DFT results

At the rev-vdW-DF2//r2SCAN+rVV10 level, the reaction O-H* + Ru(tmm)(CO)3 → O-Ru(CO)3(tmm·H)* (Ru(tmm)(CO)3 = tricarbonyl(trimethylenemethane)ruthenium) at a full inhibitor layer of 1,2,4-triazole (bound by triazole + OH* → C2H2N3* + H2O; 3.4 per nm²) on amorphous SiO2 film surface with an areal OH density of 4.1/nm² (lateral cell area: 1.45 nm²) (remark: not checked against measurements; one patch of a glass that a learned potential made; the slab has a lower form) shows an adsorbed-product state energy with respect to the isolated reactants of 1.78 eV.

At the r²SCAN level, a Ga vacancy with added 2 H near the interface of amorphous SiO2 on amorphous InGaZnO4 (model 2) (2.4 Å into the amorphous InGaZnO4 from interface 1) (remark: one site in one model; the defect moves or rebonds away from this site; includes a wider rearrangement of the stack; not checked against measurements) shows a binding energy of 2 H relative to free atoms (positive = bound), in charge state 0 before and after of 8.32 eV, a binding energy of 2 H relative to free atoms (positive = bound), in charge state -1 before and after of 9.02 eV and a binding energy against dissociation into 2 free H atoms (positive = bound), at EF = EC of amorphous InGaZnO4 of 7.95 eV.